{"compound": "rhombohedral ZnInGaO4", "space_group": "R3m", "system": "substitutional Nb impurity at the Ga site, ordered structure, charge state +2, phonon-carrier scattering neglected, defect concentration 1×10²⁰ cm⁻³, directionally averaged", "method": "PBEsol (partly with r²SCAN force constants) + T-matrix and Boltzmann transport", "remark": "the same calculation in r2SCAN missed its lab check on dopants that give free carriers; the defect's scattering is probably a little low; the real, disordered material conducts heat much less well", "κ_L (300 K, defect IFC perturbation only) [W m-1 K-1]": 21.1}
{"compound": "wurtzite AlN", "space_group": "P63mc", "system": "interstitial Ni, charge +2, 2 unpaired electrons, no free-carrier scattering, 1e20 defects/cm³", "method": "PBEsol (partly with r²SCAN force constants) + T-matrix and Boltzmann transport", "remark": "the same calculation in r2SCAN missed its lab check on dopants that give free carriers; the defect's scattering is probably a little low; leaves out scattering by the defect's spin or reorientation", "in-plane (⊥ c) lattice thermal conductivity at room temperature [W m-1 K-1]": 141, "lattice thermal conductivity along the c axis at room temperature [W m-1 K-1]": 130}
{"compound": "GaAs", "system": "substitutional Sb impurity at the Ga site, 1E20 defects/cc, defect charge +2, free-carrier scattering off", "method": "PBEsol (partly with r²SCAN force constants) + T-matrix and Boltzmann transport", "remark": "the same calculation in r2SCAN missed its lab check on dopants that give free carriers; the change in the bonds probably reaches beyond the atoms calculated; from a small supercell, whose images affect the defect strongly", "LTC at room temperature with the defect modelled solely by its mass difference ΔM [W m-1 K-1]": 29.8}
{"compound": "4H-SiC", "space_group": "P63mc", "system": "Ta on Si's site, 4H polytype, quasi-cubic (k) Si site, charge +1, no free-carrier scattering, 1e20 defects/cm³, averaged over directions", "method": "r²SCAN + T-matrix and Boltzmann transport", "remark": "this method missed its lab check on dopants that give free carriers; the defect's scattering is probably a little low", "κ_L (300 K, defect IFC perturbation only) [W m-1 K-1]": 278}
{"compound": "monoclinic HfO2", "space_group": "P21/c", "system": "interstitial H, charge +1, no free-carrier scattering, averaged over directions", "method": "r²SCAN + T-matrix and Boltzmann transport", "remark": "this method missed its lab check on dopants that give free carriers; the defect's scattering is probably a little low; the host's anharmonic force constants fit less well than usual", "lattice contribution to the thermal conductivity at room temperature with 1 × 10¹⁷ defects per cm³ [W m-1 K-1]": 13.0, "lattice thermal conductivity (LTC) with 1 × 10^18 defects/cm^3 at room temperature [W m-1 K-1]": 13.0, "lattice heat conductivity for 1 × 10¹⁹ defects per cubic centimeter at room temperature [W m-1 K-1]": 13.0, "κ_latt(300 K) at a defect concentration of 1×10²⁰ cm⁻³ [W m-1 K-1]": 12.5, "k_L (300 K, defect conc. 1e21 cm⁻³) [W m-1 K-1]": 9.63}
{"compound": "alpha-Al2O3", "space_group": "R-3c", "system": "As on Al's site, charge +2, no free-carrier scattering, 1e20 defects/cm³, averaged over directions", "method": "HSE06 (partly with r²SCAN force constants) + T-matrix and Boltzmann transport", "remark": "the same calculation in r2SCAN missed its lab check on dopants that give free carriers", "LTC at room temperature with the defect modelled solely by its mass difference ΔM [W m-1 K-1]": 32.1}
{"compound": "BN", "space_group": "F-43m", "system": "Cu on B's site, charge -2, no free-carrier scattering, 1e20 defects/cm³", "method": "r²SCAN + T-matrix and Boltzmann transport", "remark": "this method missed its lab check on dopants that give free carriers; the defect's scattering is probably a little low", "κ_L (300 K, defect IFC perturbation only) [W m-1 K-1]": 452}
{"compound": "Ge", "system": "substitutional Br, 1E20 defects/cc, defect charge +1, free-carrier scattering off", "method": "PBEsol (partly with r²SCAN force constants) + T-matrix and Boltzmann transport", "remark": "the same calculation in r2SCAN missed its lab check on dopants that give free carriers; rough, as its electronic state depends on the k-points; the host's gap nearly or wholly closes in this functional", "LTC at room temperature with the defect modelled solely by its mass difference ΔM [W m-1 K-1]": 49.7, "κ_L (300 K, defect IFC perturbation only) [W m-1 K-1]": 25.0}
{"compound": "diamond (C)", "system": "substitutional Pd, 1 × 10^20 defects per cm^3, each with charge -1 and 3 unpaired electrons, no phonon scattering by free carriers", "method": "PBEsol (partly with r²SCAN force constants) + T-matrix and Boltzmann transport", "remark": "the same calculation in r2SCAN missed its lab check on dopants that give free carriers; leaves out scattering by the defect's spin or reorientation; from a small supercell, whose images affect the defect strongly", "phonon thermal conductivity at room temperature with mean free paths limited to 20 nm by boundary scattering [W m-1 K-1]": 63.7, "phonon thermal conductivity at room temperature with mean free paths limited to 100 nm by boundary scattering [W m-1 K-1]": 172, "phonon thermal conductivity at room temperature with mean free paths limited to 1000 nm by boundary scattering [W m-1 K-1]": 324}
{"compound": "zinc-blende Ge0.5Si0.5", "space_group": "F-43m", "system": "substitutional vanadium impurity at the Si site, ordered approximant, q = -1 defect with 2 unpaired e⁻, 1E20 defects/cc, free-carrier scattering not included", "method": "PBEsol (partly with r²SCAN force constants) + T-matrix and Boltzmann transport", "remark": "the same calculation in r2SCAN missed its lab check on dopants that give free carriers; leaves out scattering by the defect's spin or reorientation; from a small supercell, whose images affect the defect strongly; the real, disordered material conducts heat much less well", "phonon thermal conductivity at room temperature with mean free paths limited to 20 nm by boundary scattering [W m-1 K-1]": 6.86, "phonon thermal conductivity at room temperature with mean free paths limited to 100 nm by boundary scattering [W m-1 K-1]": 13.4, "phonon thermal conductivity at room temperature with mean free paths limited to 1000 nm by boundary scattering [W m-1 K-1]": 23.8}
{"compound": "beta-Ga2O3", "system": "substitutional Zr impurity at the Ga site, Ga(oct) site, q = +1, N_def = 1×10²⁶ m⁻³, no scattering by free electrons or holes, cell edges a > c > b", "method": "HSE06 (partly with r²SCAN force constants) + T-matrix and Boltzmann transport", "remark": "the same calculation in r2SCAN missed its lab check on dopants that give free carriers; the defect's scattering is probably a little low", "lattice thermal conductivity along the a axis at room temperature [W m-1 K-1]": 11.2, "phonon thermal conductivity in the b direction at room temperature [W m-1 K-1]": 17.7, "lattice thermal conductivity κ_L along c* at room temperature [W m-1 K-1]": 14.8}
{"compound": "InP", "system": "interstitial Al atom, 1E20 defects/cc, defect charge +3, free-carrier scattering off", "method": "r²SCAN + T-matrix and Boltzmann transport", "remark": "this method missed its lab check on dopants that give free carriers; the defect's scattering is probably a little low", "lattice thermal conductivity κ_L at room temperature with the defect modeled as a massless force-constant perturbation [W m-1 K-1]": 23.7}